Crystal; Space group; Case; Method; Remark; Result
AgGaZr2; Pmm2; -; GGA-PBEsol; -; formation energy -0.32 eV atom⁻¹
MoTa4Ti; C2/m; uniaxially strained by +1.5% along [100], zero transverse strain; HSE; -; "density of states within about 0.2 eV of the Fermi energy 0.924 states/eV per atom; total energy per atom referenced to zero strain 3.590 meV atom⁻¹; uniaxial stress σ (positive in tension) 4.368 GPa"
BeGeK2Te4; I-4; +3% (001) biaxial strain; PET-OMat-S (machine-learned potential); -; "total energy per atom referenced to zero strain 7.125 meV atom⁻¹; average in-plane stress (tensile positive) 1.040 GPa"
Ti6ZnSn2; P-62m; -; PET-MAD-S 1.6 (machine-learned potential); "doubtful: it relaxed to a cell whose proportions differ from the given one's by over 8%; without LO-TO splitting"; maximum zone-center phonon frequency (no LO-TO splitting) 286 cm^-1